Computed values

Within r2SCAN+rVV10, C26H24Cl6Ga2P2 (P-1) is found to have a 4s-projected electron count per Ga site in the occupied bands of 0.9, a mean energy of the filled gallium 4s states measured from the valence band edge of -7.59 eV, a 4p-projected electron count per Ga site in the occupied bands of 1.6, a 2p-projected electron count per C site in the occupied bands of 3.2, a 3p-projected electron count per P site in the occupied bands of 2.9 and a 1s-projected electron count per H site in the occupied bands of 0.7.
Within DFT-r2SCAN, InGa2AlO6 (C2/c) is found to have a 4p-projected electron count per Ga site in the occupied bands of 0.8, a mean energy of the filled gallium 4p states measured from the valence band edge of -3.62 eV, a 3p-projected electron count per Al site in the occupied bands of 0.6, a mean energy of the filled aluminum 3p states measured from the valence band edge of -3.69 eV, a 2p-projected electron count per O site in the occupied bands of 5.0 and a mean energy of the filled oxygen 2p states measured from the valence band edge of -2.61 eV.
Within r2SCAN+rVV10, RaPb2O2Te (P2_1/m, monoclinic) is found to have a 6s-projected electron count per Pb site in the occupied bands of 1.8, a mean energy of the filled lead 6s states measured from the valence band edge of -6.75 eV, a 6p-projected electron count per Pb site in the occupied bands of 1.5, a mean energy of the filled lead 6p states measured from the valence band edge of -2.74 eV, a 2p-projected electron count per O site in the occupied bands of 5.1 and a mean energy of the filled oxygen 2p states measured from the valence band edge of -2.54 eV.
Within DFT-r2SCAN, CaLaNpO6 (P-31c, trigonal) is found to have a 5f-projected electron count per Np site in the occupied bands of 3.5, a mean energy of the filled neptunium 5f states measured from the valence band edge of -1.96 eV, a 2p-projected electron count per O site in the occupied bands of 4.6 and a mean energy of the filled oxygen 2p states measured from the valence band edge of -1.89 eV.